formula	symmetry	case	theory	remark	result
amorphous In-Ga-Zn oxide (In:Ga:Zn = 1:3:2)	-	Ga atom (bonded to 4 O; 3.66 Å from the defect) at an O vacancy holding two H (charge 0; as two H on metals; the missing O was bonded to 2 Ga and 2 Zn; nearest metals Zn at 1.9 Å, Ga at 2.0 Å, Ga at 2.1 Å, Zn at 2.4 Å and Zn at 3.4 Å)	HSE06 on r2SCAN geometries	such values missed their lab check; a learned potential made the glass	quadrupole coupling C_Q of ⁷¹Ga -17.7 MHz
the gas-phase reaction YCp2(SiH3) → YCp2 + SiH3	-	-	a collision-limit estimate on r2SCAN-D4//PBE0-D3(BJ)	not checked against measurements	log10 of an upper bound on the high-pressure rate constant in s⁻¹ (400 °C) -2.2
V_Ga near the HfO$_{2}$/GaN(0001) interface	-	interface 2: N-polar GaN(000-1) against HfO$_{2}$, site 4.2 Å into GaN with 4 N neighbours	HSE06	one site in one model; the defect moves or rebonds away from this site; this method missed its lab check	isotropic N-14 hyperfine coupling of the atom with the most spin (charge state +4) 33.0 MHz
Ta at the (114)[1-10] Σ9 STGB of fcc Rh	-	substitutional (Rh replaced), solute loading 0.82 atoms per nm²	LAK + Landauer transport	the same calculation in r2SCAN missed its lab check on pure metals' clean boundaries; may not be converged	specific resistance added to the clean boundary's 0.038 fΩ m²; specific resistance 0.437 fΩ m²; mean electron reflection probability 51.1 %; Landauer conductance per area 1.169 ×10¹⁵ S/m²
reaction Ru(cod)(CO)3* → Ru(CO)3* + cod* on Ru(0001) precovered with 7.5 NH per nm²	-	1.59 nm² cell, cod: 1,5-cyclooctadiene	rev-vdW-DF2	this method missed its lab check on clean surfaces' barriers; it may split as it lands; the layer has a lower arrangement that the search missed; only an estimate, as no saddle converged	activation barrier from the adsorbed reactant 2.25 eV
reaction Ni(CH2CHCH2)(Cp)* → Ni(CH2CCH2)(Cp)* + H* on Si-terminated NiSi2(111) precovered with 2.6 N(CH3)2 per nm²	-	in-plane cell area 1.15 nm²	harmonic transition-state theory on optB88-vdW//rev-vdW-DF2	the same calculation in rev-vdW-DF2 missed its lab check on clean surfaces' barriers; may be too fast, as any rise to the separated fragments isn't counted	log10 of the forward rate constant in s⁻¹ (200 °C) -2.3; log10 of the forward rate constant in s⁻¹ (300 °C) 0.5; log10 of the forward rate constant in s⁻¹ (400 °C) 2.6; log10 of the reaction probability per collision from the gas (300 °C, if the layer doesn't block it) -5.5
a regular As-As bond with added NH near the interface of Al2O3 on As-terminated GaAs(001)	-	1.0 Å into the GaAs from interface 1, the upper As-terminated (001) face of GaAs against Al2O3	HSE06	one site in one model; one charge is only metastable; a lower structure may be missing; the passivant doesn't stay bonded at the defect; the defect moves or rebonds away from this site; includes a wider rearrangement of the stack; this method missed its lab check	transition level above valence band of GaAs (0/-1) -0.02 eV
bare Au(111) surface	-	ordered monolayer of the alkyne C14H26 (R-C≡CH → RCC* + ½ H2, R = dodecyl), grafting density 5.49 molecules/nm², 2 per simulation cell	BEEF-vdW on rev-vdW-DF2 geometries	not checked against measurements; without the herringbone reconstruction	reaction energy per molecule (from the uncoated surface and the gas, negative if favourable) -0.07 eV; work function of the uncoated surface 5.37 eV
zirconium(IV) silicate (ZrSiO$_{4}$)	I4$_{1}$/amd, tetragonal	nitrogen-lanthanum pair (N$_\text{O}$–La$_\text{Zr}$), charge +1, spin 1/2, about C1 symmetry, nucleus: Si with 3 O at 1.59 to 1.60 Å and 1 N at 1.81 Å, 1.81 Å from the atom with the most spin	HSE06	a lower, rearranged state exists; the isotropic part lacks core polarization	isotropic ²⁹Si hyperfine coupling a 7.22 MHz; axial ²⁹Si hyperfine coupling b (A∥ = a + 2b) -2.91 MHz
gaseous GeMe3(dmae)	-	name: (2-dimethylaminoethoxy)trimethylgermane	G0W0@ωB97X-D3(BJ)//ωB97X-D3(BJ)	-	binding energy of occupied level 7 (counted from the highest, with levels of like energy grouped) 13.2 eV; binding energy of occupied level 8 (counted from the highest, with levels of like energy grouped) 13.3 eV; binding energy of occupied level 9 (counted from the highest, with levels of like energy grouped) 13.6 eV; binding energy of occupied level 10 (counted from the highest, with levels of like energy grouped) 13.9 eV; binding energy of occupied level 11 (counted from the highest, with levels of like energy grouped) 14.2 eV; binding energy of occupied level 12 (counted from the highest, with levels of like energy grouped) 14.8 eV
Si0.5Ge0.5(100)-(2×1), with one Cl on each dimer atom	-	Hf atom (bonded to 4 N, and to Cl of the surface) of intact adsorbed Hf(NMe2)4, coverage 0.82 per nm²	PBEsol ΔSCF on r2SCAN+rVV10 geometries	not checked against measurements; one random arrangement of the alloy; at best metastable, as a reacted form is lower; less sure for a transition metal in a compound	core-level Hf 4f7/2 binding-energy shift (relative to Hf bonded to 4 N in gaseous Hf(NMe2)4) 0.83 eV
O vacancy in the vicinity of the a-SiO$_{2}$/a-La$_{2}$O$_{3}$ interface	-	2.4 Å into the amorphous La2O3 from interface 1, total charge 0, reaction: the O vacancy + H2 → 2 H on its cations	r2SCAN	one path at one site in one model; a doubtful saddle; no saddle lies above both ends; a lower spin state wasn't relaxed; not checked against measurements	energy of the transition state relative to the neutral site alone and H2 in the gas 0.14 eV